PBEsol + Landauer transport run on bcc Mo Σ3 (112)[1-10] coherent twin boundary with S at the boundary, Mo-site substitution, solute areal density 1.37 nm⁻² (remark: the same calculation in r2SCAN missed its lab check on pure metals' clean boundaries; may not be converged) finished: specific resistance added to the clean boundary's = 0.1 fΩ m², specific resistance = 0.748 fΩ m², mean electron reflection probability = 48.1 %, Landauer conductance per area = 0.6433 ×10¹⁵ S/m²
PBEsol + Landauer transport run on N at the (10-13)[1-210] symmetric tilt grain boundary in hcp Ru, interstitial, 1.5 solute atoms per nm² (remark: the same calculation in r2SCAN missed its lab check on pure metals' clean boundaries; may not be converged) finished: specific resistance added to the clean boundary's = 0.040 fΩ m², specific resistance = 0.361 fΩ m², mean electron reflection probability = 38.7 %, Landauer conductance per area = 1.073 ×10¹⁵ S/m²